Sb16Se21S3 (P-1, no. 2), H interstitial defect (H_i); r²SCAN+rVV10, against HSE06's band edges; ionization energy of the deepest defect level, measured from the nearer band edge 0.50 eV; donor depth below E_c 0.50 eV; acceptor charge transition level referenced to the VBM 0.97 eV; formation energy of H_i⁺ at the VBM 0.33 eV
Ga7AlP8 (gallium aluminum phosphide) (F-43m, no. 216), P-site Si (Si_P); r²SCAN, against HSE06's band edges; ionization energy of the deepest defect level, measured from the nearer band edge 0.24 eV; dopant acceptor ionisation energy from the valence-band edge 0.24 eV